orthorhombic LaYO₃ (100) on a cubic antiperovskite Ca₃PN (110) substrate was studied in r2SCAN+rVV10, where its separation work equals 1.05 J/m², its shortest nearest-neighbor distance across the interface equals 2.26 Å and its interface dipole Δ equals 0.91 eV.
Within HSE06+SOC, the AlGaN (6.25% Al)/InAlN (6.25% In) heterojunction on a (0001) GaN substrate (remark: this method failed a lab check: barrier for holes) is found to have a hole barrier from Al₀.₀₆₂₅Ga₀.₉₃₇₅N into In₀.₀₆₂₅Al₀.₉₃₇₅N of 0.474 eV.
Within HSE06+SOC, the GaPSb (6.25% Sb)/GaPSb (18.75% Sb) heterojunction on a (001) GaP substrate is found to have an electron barrier from GaP₀.₉₃₇₅Sb₀.₀₆₂₅ into GaP₀.₈₁₂₅Sb₀.₁₈₇₅ of -0.086 eV, a hole barrier from GaP₀.₉₃₇₅Sb₀.₀₆₂₅ into GaP₀.₈₁₂₅Sb₀.₁₈₇₅ of -0.366 eV, a calculated band gap of GaP₀.₉₃₇₅Sb₀.₀₆₂₅ of 1.892 eV and a calculated band gap of GaP₀.₈₁₂₅Sb₀.₁₈₇₅ of 1.440 eV.
Within r2SCAN+rVV10, orthorhombic TlI (111) on a SiO₂ (100) (P4₁2₁2) substrate is found to have a shortest nearest-neighbor distance across the interface of 2.28 Å.
Pb on c-BN (110) was studied in DFT-r2SCAN, where its areal energy density of the interface equals 3.27 J/m².
the orthorhombic LaInO₃ (001)/rhombohedral Ba₂NF (101̄4) interface was studied in r2SCAN+rVV10 with HSE06 band edges, where its hole barrier from LaInO₃ into Ba₂NF equals -2.01 eV and its electron barrier from Ba₂NF into LaInO₃ equals 0.50 eV.
Within DFT-r2SCAN, the crystalline Lu₃Hf/Al₂O₃ interface, with 2 interfacial O atoms per nm² (remark: a learned potential made the glass; this method failed its lab check) is found to have a gate electrode EWF of 3.531 eV.
Within r2SCAN+rVV10 with HSE06 band edges, the zinc-blende AlSb (110)/rock-salt NiO (100) interface is found to have a hole barrier from AlSb into NiO of 0.85 eV and an electron barrier from NiO into AlSb of -2.22 eV.